DFT results

[rev-vdW-DF2] Li2NaSe9 (space group Imm2): density of states within about 0.4 eV of the Fermi level = 0.298 states/eV per atom
[vdW-DF-C09] PdCd (space group Pmma) (remark: doubtful): density of states within about 0.4 eV of the Fermi level = 0.333 states/eV per atom
[DFT (r2SCAN)] CaCoFePSi (space group Imm2): density of states within about 0.4 eV of the Fermi level = 0.431 states/eV per atom, highest zone-centre vibration of the computed cell = 418.8 cm⁻¹, energy of mixing from CaCo2SiP and CaFe2SiP in the I4mm structure = -25.07 meV/atom
[OFR2] Hf2NbSe6 (space group R-3): density of states within about 0.4 eV of the Fermi level = 0.474 states/eV per atom
[DFT-PBEsol] In4Pd3Pt5 (space group P-1): density of states within about 0.4 eV of the Fermi level = 0.356 states/eV per atom, shear modulus (Hill average) = 59.88 GPa, Young's modulus (Hill average) = 162.1 GPa, highest zone-centre vibration of the computed cell = 193.9 cm⁻¹, energy of mixing from Pd2In and Pt2In in the C2/m structure = -17.63 meV/atom, Poisson's ratio (Hill average) = 0.354
[BLYP] Ge7Pb4Sn (space group P3m1) (remark: doubtful): density of states within about 0.4 eV of the Fermi level = 0.328 states/eV per atom
[DFT-PBEsol] CoNbPd (space group Imm2): density of states within about 0.4 eV of the Fermi level = 0.910 states/eV per atom, highest zone-centre vibration of the computed cell = 239.3 cm⁻¹
[DFT-PBEsol] Hg3PtSn8 (space group Pm-3m) (remark: doubtful): density of states within about 0.4 eV of the Fermi level = 0.549 states/eV per atom
[DFT (LDA)] Ge4MoV (space group C2/m): density of states within about 0.4 eV of the Fermi level = 0.394 states/eV per atom
[DFT-PBEsol] CdCu2SSnTe3 (space group Cm): density of states within about 0.4 eV of the Fermi level = 0.134 states/eV per atom, highest zone-centre vibration of the computed cell = 287.2 cm⁻¹
[DFT-PBEsol] CoIr3La2Ti4 (space group Amm2): density of states within about 0.4 eV of the Fermi level = 0.872 states/eV per atom, shear modulus (Hill average) = 32.97 GPa, Young's modulus (Hill average) = 91.58 GPa, highest zone-centre vibration of the computed cell = 327.0 cm⁻¹, energy of mixing from LaTi2Ir2 and LaTi2Co2 in the I4/mmm structure = 0.862 meV/atom, Poisson's ratio (Hill average) = 0.389
[HSE03] HfSnV (space group I4/mmm): density of states within about 0.4 eV of the Fermi level = 0.494 states/eV per atom
[LAK] BaRhSi3 (space group Fmm2): density of states within about 0.4 eV of the Fermi level = 0.394 states/eV per atom
[hybrid DFT (HSE06)] OTi3 (space group R-3c): density of states within about 0.4 eV of the Fermi level = 0.397 states/eV per atom, highest zone-centre vibration of the computed cell = 543.9 cm⁻¹
[hybrid DFT (HSE06)] Ta2Nb7 (space group C2/m): density of states within about 0.4 eV of the Fermi level = 1.150 states/eV per atom
[DFT (r2SCAN)] CdGeO4Pb (space group Pmc21): density of states within about 0.4 eV of the Fermi level = 0.097 states/eV per atom